- CdSn3Te4 [P4/mmm], (110) surface, 15.5 Å film: r2SCAN meta-GGA nearest-neighbor distance averaged over all atoms 3.016 Å, vertical distance between the film's topmost and bottommost nuclei 12.63 Å, shortest nearest-neighbor distance 2.943 Å
- NaCdAs [Pnma, No. 62]: optB86b-vdW (remark: doubtful: it includes the strain energy of another functional's geometry) heat of formation -0.38 eV atom⁻¹